First-principles data

1. In₂Sb₂Se₃Te₃ [P1, No. 1]: PBEsol+D3(BJ) computed band gap 0.00 eV
2. (112̄0) HgCd₄S₄Se surface [R3m, No. 160], 4.2 Å film: HISS+SOC computed band gap 3.11 eV